Computed values

compound; symmetry; theory; result; observed
Cs3SbO3; P2_13; r²SCAN+rVV10; magnetic moment 0.00 μB per atom; -
hexagonal Li3Sb; -; r²SCAN; "density 3.00 g/cm³; energy above competing phases -94 meV/atom; cohesive energy 2.56 eV/atom"; density 2.96 g/cm³ (α, Na3As type, high-temperature modification)